| crystal | symmetry | method | ΔEf [eV atom⁻¹] | measured |
|---|---|---|---|---|
| KBH4 | P42/nmc | PBE | -0.40 | KBH4 (Fm-3m): formation enthalpy -227.4 kJ/mol (298 K) |
| zircon (ZrSiO₄) | - | vdW-DF3-opt2 | -3.34 | formation enthalpy -2033.4 kJ/mol (zircon) |